Calculated properties

[one-shot HSE06 on r2SCAN+rVV10 orbitals and geometries] a free-standing (110) film of 2 cation layers cut from tetragonal (P42/nmc) Hf0.5Zr0.5O2, indexed on a 3.6 × 3.6 × 5.2 Å cell, Hf and Zr in alternate planes, with 2 H2O taken up on each face per 26 Å² cell (remark: the same calculation in r2SCAN+rVV10 missed its lab check; the bare film was held to its symmetry): energy change from the bare film (per H2O taken up, negative if favorable) = -2.497 eV
[r2SCAN+rVV10] a free-standing (011) film of 8 cation layers cut from polar orthorhombic (Pca21) HfO2, polar axis c, with 1 HF taken up on each face per 37 Å² cell (remark: not checked against measurements; includes the effect of the field from its faces' net charge; it may have no barrier to the lower form; rough, as the bare film leaves this phase; only metastable): energy change from the bare film (per HF taken up, negative if favorable) = -1.875 eV
[LDA on r2SCAN+rVV10 geometries] free-standing (001) slab of polar orthorhombic (Pca21) ZrO2 with 8 cation layers, c-axis polarization, 1×2 surface periodicity, positive face gaining and negative face losing 1 O²⁻ per 53 Å² (remark: not checked against measurements; rough, as the bare film leaves this phase): energy change from the bare film (per pair of charges put on the faces, negative if favorable) = 1.379 eV